{"compound": "rutile (titanium dioxide)", "system": "Mn atom occupying a Ti lattice site (MnTi), N↑ − N↓ equivalent to 3 μB at q = 0 and 4 μB at q = -1", "method": "HISS", "remark": "depends on the cell's size", "configuration-coordinate difference ΔQ between the q = 0 and q = -1 equilibrium geometries [amu^½ Å]": 1.70, "maximum ionic displacement between the 0 and -1 charge states [angstrom]": 0.17}